Calculated properties

Q: What does r²SCAN give for Ga2AuCa3 (#65)?
A: The real part ε1 of the complex permittivity for 633 nm light is -9.7 and the absorptive part ε2 of the complex permittivity for 633 nm light is 10.

Q: What does r²SCAN give for MoMgB4 (#71)?
A: The CIE 1976 lightness is 72, the CIE a* is 2, the CIELAB yellow-blue coordinate b* is 12 and the CIELAB chroma C* is 12.

Task: estimate the r2SCAN+U result for CaCr2P4O14 (#1).
Answer: stiffness coefficient c44 48.0 GPa, stiffness coefficient c55 58.0 GPa, stiffness coefficient c66 72.3 GPa, stiffness coefficient c14 9.5 GPa, stiffness coefficient c15 9.1 GPa and stiffness coefficient c16 -5.6 GPa

Q: What does r²SCAN give for 121Sb Mössbauer spectroscopy of IrSbSe (#14)?
A: The chemical isomer shift of antimony with respect to InSb is 0.59 mm/s, the Sb quadrupole coupling constant is -16.52 mm/s, the Vzz at the Sb nucleus is 37.7 ×10²¹ V/m² and the ηQ(Sb) is 0.10.

Q: What does r2SCAN+rVV10 give for C18H10CrO5 (#2)?
A: The electron mass 2° off the [1−10] direction is 2.1 m₀, the electron mass 21° off the [110] direction is 10 m₀ and the electron effective mass along a direction 16° from the reciprocal axis c* is 16 m₀.

Q: What does r²SCAN give for SnAg14Mg (#123)?
A: The Vzz at the Mg nucleus is -0.35 ×10²¹ V/m², the ηQ(Mg) is 0.00, the Mg NQCC (absolute value) is 1.68 MHz and the highest pure quadrupole resonance frequency of magnesium is 0.505 MHz.

Q: What does r2SCAN+rVV10 give for ThBa3Se7 (#44)?
A: The DOS-weighted average of E − E_VBM over occupied Se 4p states is -1.75 eV.

Task: estimate the r²SCAN result for BiCeSe2F2 (#166).
Answer: E_form -2.42 eV per atom